DFT results

compound	symmetry	theory	result	measured
Cu1 Li3 O3	P4$_2$/mnm	r²SCAN+rVV10	calculated density 3.33 g cm⁻³; formation energy with respect to competing phases -33 meV atom⁻¹; cohesion energy 4.15 eV per atom	density 3.17 g/cm³ (Li3AuO3 type, powder)
H13 Li13 Pd10	Pmmm	r2SCAN meta-GGA	calculated density 5.21 g cm⁻³; formation energy with respect to competing phases 40 meV atom⁻¹; cohesion energy 2.95 eV per atom; DOS(E$_F$) 0.12 per eV per atom	-
Ce1 N2 Y1	R$\bar{3}$m	r2SCAN meta-GGA	calculated density 6.87 g cm⁻³; formation energy with respect to competing phases 14 meV atom⁻¹; cohesion energy 6.23 eV per atom; DOS(E$_F$) 0.52 per eV per atom	-
Al1 Be2 Cu1 Hg1 Te5	C222	SCAN	calculated density 5.93 g cm⁻³	-
Ni5Zn2B2As	P4/mbm	r2SCAN meta-GGA	calculated density 8.17 g cm⁻³; formation energy with respect to competing phases 100 meV atom⁻¹; cohesion energy 4.34 eV per atom; DOS(E$_F$) 0.47 per eV per atom	-
Mo2 O8 Th1	P2$_1$/c	r2SCAN meta-GGA	calculated density 4.92 g cm⁻³; formation energy with respect to competing phases 8 meV atom⁻¹; cohesion energy 6.33 eV per atom	Mo2 O8 Th1 (β (orthorhombic, low-temperature), Pbca): density 5.01 g/cm³
Cs3InSb2	Ibam	r²SCAN+rVV10	calculated density 4.54 g cm⁻³; formation energy with respect to competing phases -3 meV atom⁻¹; cohesion energy 2.36 eV per atom	-
Au1 O4 Ta1	P2/c	r2SCAN meta-GGA	calculated density 9.74 g cm⁻³; formation energy with respect to competing phases 96 meV atom⁻¹; cohesion energy 5.56 eV per atom	-
As2 Cs1 Cu6 Ni2 Si6 Tb3	P$\bar{4}$m2	r2SCAN meta-GGA	calculated density 6.80 g cm⁻³; DOS(E$_F$) 0.402 per eV per atom	-
double perovskite Ba$_2$ZnWO$_6$	-	r²SCAN+rVV10	calculated density 7.74 g cm⁻³; formation energy with respect to competing phases -32 meV atom⁻¹; cohesion energy 5.92 eV per atom	-
Ag1 Ga1 Mg1 Se3	Cm	r²SCAN+rVV10	calculated density 4.84 g cm⁻³; formation energy with respect to competing phases 37 meV atom⁻¹; cohesion energy 3.48 eV per atom	-
Ag1 Ga7 Gd8 O24	P2$_1$/m	r2SCAN meta-GGA	calculated density 8.10 g cm⁻³; formation energy with respect to competing phases 53 meV atom⁻¹; cohesion energy 5.86 eV per atom	-